DFT results

| compound | case | method | remark | shortest Ti–N bond [Å] | longest Ti-N bond distance [Å] | surface–adsorbate Ti–O bond length [Å] |
|---|---|---|---|---|---|---|
| clean TiN(100) | surface Ti atom (bonded to 5 N, and to O of the adsorbate; 0.2 Å above the adsorbate-free surface's top heavy atom) beside the adsorbed product of the step H2O → OH* + H* (H2O dissociates at a bond to H), θ = 0.86 nm⁻² | r2SCAN+rVV10 | the product may have lower forms | 2.13 | 2.35 | 1.83 |